DFT results

- IrCo2Ag [P3m1]: DFT-r2SCAN electronic DOS in a window of about ±0.2 eV centered on the Fermi energy 0.730 states/eV per atom, average Fermi velocity 3.718 10⁵ m/s, spin polarization ratio near the Fermi energy -42.66 %, highest spin magnetic moment among all atomic sites 2.039 μB
- orthorhombic lanthanum dititanate [Cmc2_1, no. 36], under uniaxial strain of -3.6% in the [010] direction, other dimensions fixed: DFT-PBEsol energy relative to the unstrained structure 11.92 meV/atom, uniaxial stress (+ tensile, − compressive) -8.710 GPa
- CaZnO2 [P3m1]: HSE06@PBE calculated E_g^dir 3.154 eV
- InGa3Al4N8 [Pm, no. 6]: HSE06@PBE calculated electronic band gap 3.45 eV
- GaBAsSb [R3m, no. 160], under an applied pressure of 5 GPa: DFT (LDA) lattice constant a 3.218 Å, unit-cell parameter c 23.99 Å, ρ 6.422 g/cm^3, mean nearest-neighbour distance 2.196 Å, distance from arsenic to the closest atom in its first coordination shell 1.969 Å, d_max from As to its first coordination shell 1.969 Å
- InAlSe3 [P6_3/mmc, no. 194]: DFT-PBE (remark: doubtful) electronic DOS in a window of about ±0.2 eV centered on the Fermi energy 0.019 states/eV per atom
- PbZnS2 [P3m1, no. 156]: PBEsol+U volume per atom 24.9 Å3/atom
- cadmium titanate (CdTiO3) [R-3c, no. 167]: SevenNet-0 (machine-learned potential) ΔE_f -2.26 eV/atom [measured: CdTiO3 (phase not stated): formation enthalpy -1231.8 kJ/mol (298 K)]